[r²SCAN+rVV10] clean tungsten (110) surface, reaction [C2H3O2]* + WF6 → F* + [C2H3O2]WF5* at a full inhibitor layer of acetic acid (bound by AcOH → C2H3O2* + ½ H2; 7.4 per nm²), surface cell area 1.48 nm² (remark: not checked against measurements; a higher saddle may lie on the way; its electronic state is in doubt): transition-state energy (relative to the separated reactants) = 2.04 eV